crystal & space group & system & functional & remark & result & measured \\
\hline
Ta$_2$Ga$_3$(100) surface & P4/m & 22.4 Å thin film & PBE & - & density of states within about 0.2 eV of the Fermi energy 0.508 states/eV per atom & - \\
CaMnO3 & Pnma & (100) surface, 10.7 Å film & PBE & not the ground state & maximum local spin moment 2.294 Bohr magnetons & - \\
Al$_5$P$_4$As & Imm2 & - & PET-OMAD-S (machine-learned potential) & - & lowest q = 0 optical phonon frequency ν$_{opt}$ (minus sign if imaginary) 83.79 1/cm & - \\
Sn$_5$SiGe$_6$ & P3m1 & - & LAK & - & enthalpy of formation 0.13 eV atom⁻¹ & - \\
Ge4H & - & sheet & r2SCAN & - & IP 4.44 eV & - \\
c-boron phosphide & - & - & PBE+D3(BJ) & - & calculated largest eigenvalue gap in the neighborhood of the Fermi level 1.232 eV; calculated ε(lowest unoccupied) − ε(highest occupied) 1.232 eV & band gap 2.02 eV \\
Ti$_2$Si$_3$C$_5$ & P3m1 & Ta substituting for Ti (site 2 of 2), 1 in every 6 substituted & PBEsol & - & total spin magnetic moment of the cell 1 Bohr magnetons; maximum local spin moment 0.149 Bohr magnetons & - \\
wolframite-type scandium niobate(001) surface & - & 5.1 Å thin film & PBEsol & - & ⟨d$_{NN}$⟩ 1.886 Å; film thickness (nucleus to nucleus) 4.185 Å; shortest interatomic distance 1.807 Å & - \\
CsRbSnF$_6$(11$\bar{2}$0) surface & P3m1 & 9.3 Å thin film & HSE06 & - & CBM depth below vacuum 2.49 eV & - \\
HfZr$_2$SnS$_8$ & Cm & - & r²SCAN+D3(BJ) & - & m$_h$* (harmonic average over directions) 0.869 m_0 & - \\
Ge$_2$CO$_2$ & I$\bar{4}$m2 & isolated sheet, 2-layer stack & LDA & doubtful & m$_h$* (harmonic average over directions) 0.561 m_0 & - \\
ScIn$_3$AlN$_5$ & R3m & neutral N vacancy (site 2 of 5), vs. pure elements, 30 atoms/cell & PBEsol & - & defect formation enthalpy ΔH$_f$ 1.67 eV & - \\
rocksalt yttrium antimonide & - & neutral Y vacancy, 32-atom supercell & PBEsol & - & average nearest-neighbor outward relaxation at the defect site -0.043 Å; largest host-atom relaxation distance 0.043 Å & - \\
Fe$_2$CoNi & Pmmm & - & PET-OMat-S (machine-learned potential) & - & isotropic shear modulus μ (Hill approximation) 46.52 GPa; modulus of elasticity (Hill average) 126.4 GPa; Poisson's ratio (Voigt–Reuss–Hill average) 0.358; aggregate compressional wave velocity V$_P$ 4.989 km s⁻¹; S-wave velocity of the polycrystalline material 2.345 km s⁻¹; Debye temperature from elastic constants 350.7 K & - \\
Sn$_2$GeSeTe$_2$(11$\bar{2}$0) surface & P3m1 & 8.5 Å thin film & r2SCAN & - & ⟨d$_{NN}$⟩ 2.772 Å; film thickness (nucleus to nucleus) 6.595 Å; shortest interatomic distance 2.601 Å & - \\
RuTe2 & Pa-3 & (001) surface, 9.6 Å film & PET-MAD-S 1.6 (machine-learned potential) & - & surface energy γ 0.92 J/m² & - \\
In$_2$AlN$_3$ & P3m1 & neutral In vacancy (site 1 of 2), vs. pure elements, 24 atoms/cell & PET-OMat-S (machine-learned potential) & - & defect formation enthalpy ΔH$_f$ 6.01 eV & - \\
L12 Fe$_3$Ni(111) surface & Pm$\bar{3}$m & 8.0 Å thin film & PBE & - & net spin moment 1.96 μB per atom & - \\
TaNbN$_2$(11$\bar{2}$0) surface & P$\bar{6}$m2 & 7.3 Å thin film & r2SCAN & - & density of states within about 0.2 eV of the Fermi energy 0.457 states/eV per atom & - \\
WZ indium phosphide(10$\bar{1}$0) surface & - & 3.6 Å thin film & PBEsol & - & IP 5.30 eV & InP (phase not stated): ionisation energy 5.69 eV (photothreshold) \\
copper (Cu) & - & (001) face, 8.9 Å thin film & PBEsol & - & workfunction 4.60 eV & work function 4.59 eV (fcc, single crystal, (001) face) \\
GeSiN$_2$O(010) surface & Cm & 9.0 Å thin film & PBE & - & surface energy γ 1.75 J/m² & - \\
lithium zinc nitride (LiZnN) & - & (110) slab, ≈10 Å thick, Li → Cu substitution at the outermost Li sites & PBE & - & density of states within about 0.2 eV of the Fermi energy 0.057 states/eV per atom & - \\
stannite-type Cu$_2$HgSnSe$_4$ & - & Mn substituting for Cu, with 12.5% manganese & r2SCAN & - & unit-cell edge length a 5.911 Å; unit-cell parameter c 11.53 Å; ⟨d$_{NN}$⟩ (dopant site, 4-fold coordination) 2.537 Å; ΔV/V (per-atom volumes) 2.018 % & - \\